Computed values

We ran r²SCAN+rVV10//rev-vdW-DF2 on *Mo(CO)2 → *Mo(CO) + *CO on the Si-terminated (112) facet of tetragonal-phase MoSi2 (remark: the same calculation in rev-vdW-DF2 missed its lab check) and found that its intrinsic activation energy of the surface step, from the adsorbed reactant is 1.60 eV.